Computed values

At the B2GP-PLYP-D3(BJ)//ωB97X-D3(BJ) level, the gas-phase dissociative electron attachment e⁻ + Ag(N2) → Ag⁻ + N2 (remark: not checked against measurements) shows a thermochemical threshold energy at 0 K of -1.13 eV.
At the r2SCAN molecular dynamics level, one impact of a neutral 15 eV He atom on clean (100)-oriented tungsten surface (incident along the normal, on a line that passes 1.65 Å from W at the top and 1.80 Å from W at the top, slab at 0 K) (remark: one trajectory, not a mean) shows a kinetic energy of the atoms that stay (at the run's end, after 101 fs) of 0.83 eV, a gain in potential energy (at the run's end, after 101 fs) of 0.77 eV and an energy carried off by the damping that stands for the surrounding solid (at the run's end, after 101 fs) of 0.05 eV.
At the transition-state theory with Eckart tunneling on CCSD(T)//ωB97X-D3(BJ) level, the homogeneous gas-phase protolytic reaction between RhCl₃ and HCOOH producing Rh(HCOO)Cl₂ and HCl (remark: the same calculation in ωB97M-V missed its lab check on rates; a ground state's spin is unsure; needs a change of spin, so may be far slower; overstated, as the saddle lies below the reactants; its basis overbinds saddles with such heavy atoms, so the barrier is probably too low) shows a log10 of the rate constant in cm³ molecule⁻¹ s⁻¹ (100 °C, singlet path, high-pressure limit) of -12.9, a log10 of the rate constant in cm³ molecule⁻¹ s⁻¹ (200 °C, singlet path, high-pressure limit) of -13.2, a log10 of the rate constant in cm³ molecule⁻¹ s⁻¹ (300 °C, singlet path, high-pressure limit) of -13.4 and a log10 of the rate constant in cm³ molecule⁻¹ s⁻¹ (400 °C, singlet path, high-pressure limit) of -13.5.
According to r2SCAN+rVV10, monoclinic (P21/c) Hf0.25Zr0.75O2 with Y on 12.5% of the cation sites and compensating vacancies on 3.12% of the O sites (stress-free, one quasi-random Zr21Hf7Y4O62 cell) has an effective coordination number of Y of 6.6, a mean bond length of Y of 2.276 Å, an effective coordination number of Zr of 6.5, a mean bond length of Zr of 2.135 Å, an effective coordination number of Hf of 6.5 and a mean bond length of Hf of 2.121 Å.
At the r2SCAN level, interstitial iron in ZrO₂ (zirconia) in P4₂/nmc shows a distance from the Fe atom to its nearest neighbour, O (charge +6) of 1.77 Å, a distance from the Fe atom to its nearest neighbour, O (charge +4) of 1.79 Å and a distance from the Fe atom to its nearest neighbour, O (charge 0) of 2.06 Å.
At the B3LYP-D4/C-PCM level, the first reaction intermediate formed when the HF₂⁻ ion cleaves the Ga-O bond of Ga(OH)F(H₂O)-OGa(OH)₂(H₂O) (a model cluster for Ga₂O₃) in aqueous solution (3 further explicit waters, etchant at 1 mol/L, a path on which the metal first binds the new group; at this point: with the bond whole and a new group other than water on the metal) shows a Ga-O distance (bond to the leaving group) of 1.995 Å.
At the r2SCAN+rVV10 level, polar orthorhombic (Pca21) ZrO₂ with Sr on 3.12% of the cation sites and compensating vacancies on 1.56% of the O sites (fully relaxed, single Zr₃₁SrO₆₃ SQS) shows a mean static permittivity (at fixed strain) of 25.2, a static permittivity along the long axis a (at fixed strain) of 21.6, a static permittivity along b (at fixed strain) of 26.3 and a static permittivity along the polar axis c (at fixed strain) of 27.6.
At the scalar-relativistic r2SCAN level, the Be–Ar pair (neutral atoms, isolated) (lowest electronic state identified) shows a highest occupied orbital energy (0.7 Å apart) of -2.49 eV, a highest occupied orbital energy (0.8 Å apart) of -3.78 eV, a highest occupied orbital energy (0.9 Å apart) of -3.84 eV, a highest occupied orbital energy (1 Å apart) of -3.82 eV, a highest occupied orbital energy (1.1 Å apart) of -3.78 eV and a highest occupied orbital energy (1.2 Å apart) of -3.75 eV.
At the RPBE//r2SCAN+rVV10 level, the reaction O-SiHCl2* + H → O-SiCl2* + H2 (hydrogen abstraction by a radical; following O-H* + SiHCl3 → O-SiHCl2* + HCl; the grafted Si is bonded to one O of the surface) on α-cristobalite SiO2(101) with 4.9 single silanols per nm² (1.63 nm² cell) (remark: not checked against measurements) shows a reaction energy (from the separated reactants to the separated products) of -0.70 eV, a reaction energy (from the separated reactants to the adsorbed products, before desorption) of -0.66 eV and a desorption energy of the gaseous product of -0.03 eV.
At the r2SCAN+rVV10 level, wurtzite AlN with Sr on 4.17% of the cation sites and Ti on 4.17% of the cation sites (stress-free, one quasi-random Al44Sr2Ti2N48 cell) shows a density of 3.423 g/cm³, an effective polar phonon frequency (perpendicular to c) of 641 cm-1 and an effective polar phonon frequency (along c) of 553 cm-1.
According to ωB97M-V/C-PCM//B3LYP-D4, the wet-etch step in which HCl in water breaks the Ga-O bond of the Ga₂O₃ cluster model Ga(OH)F(H₂O)-OGa(OH)₂(H₂O) (3 more waters included explicitly, 1 mol dm⁻³ etchant with its components already associated, metal first takes up the new ligand) (remark: this method missed its lab check; the change with temperature is unreliable; the metal has fewer neighbors than in many solids, so may react far more easily than its film; the metal may hold too few waters; ωB97M-V's barriers on metals are below measured ones; forms with a further bridge, which can be much lower, were left out) has a log10 of the Eyring rate per bond in s⁻¹ (80 °C, 1 mol/L of preassociated etchant) of 7.3.
According to r2SCAN+rVV10//rev-vdW-DF2, the reaction AlF* → Al* + F* on Al-terminated Al3Ta(110) (remark: the same calculation in rev-vdW-DF2 missed its lab check) has an activation barrier from the adsorbed reactant of 0.16 eV and an energy of the transition state relative to the gas-phase reactant of -1.49 eV.